DFT results

When Ca on Al's site next to Ti on Al's site in wurtzite AlN (P63mc) (in its lowest form at each charge) is calculated with DFT-HSE06 (remark: its two charges lie on unlike sites or axes; not checked against measurements), the transition level above valence band (0/-1) is 4.20 eV, the pressure coefficient of the transition level's height above the valence band (0/-1) is 18 meV/GPa and the pressure coefficient of the transition level's depth below the conduction band (0/-1) is 26 meV/GPa.
We ran DFT-PBEsol on the band of the O-H stretch of OH bonded to Si (one mode per cell) at the reacting site after the step O-HfBr3* + H → O-HfBr2* + HBr (earlier: HfBr4 binds at O-H and loses Br as HBr) on hydroxylated (101) face of α-cristobalite SiO<sub>2</sub> with 4.9 OH nm⁻² present as single silanols (cell area 1.6 nm²) (remark: such values missed their lab check in r2SCAN+rVV10; the product may have lower forms) and found that its harmonic wavenumber is 3704 cm-1.
We ran HSE06 ΔSCF on r2SCAN+rVV10 geometries on a surface Hf atom (bonded to 5 O and 2 F, and to F of the adsorbate; 1.5 Å below the adsorbate-free surface's top heavy atom) beside intact adsorbed MoF6 on fluorinated m-HfO<sub>2</sub>(001) with 7.6 bridging F/nm² (θ = 0.95 nm⁻²) (remark: its lab check passed, but had no case like this; one of several forms of this termination; the surface is metastable, as it has a lower form; partly dissociated, with a bond stretched by over 18%; its calibration, in a metal, may not carry over; at best metastable, as a reacted form is lower; less sure for a transition metal in a compound) and found that its core-level Hf 4f7/2 binding energy (from the vacuum level of the adsorbate-free surface, calibrated to one measured line) is 23.33 eV.
When near-interfacial Zn_i defect in an a-HfO<sub>2</sub>/a-In<sub>3</sub>GaZn<sub>2</sub>O<sub>8</sub> stack (2.9 Å into the amorphous HfO2 from interface 2, bonded to 5 O at charge +2) is calculated with DFT-HSE06 (remark: one site in one model; shallow levels aren't counted), the stable charge across the gap of amorphous In3GaZn2O8 is 2 e.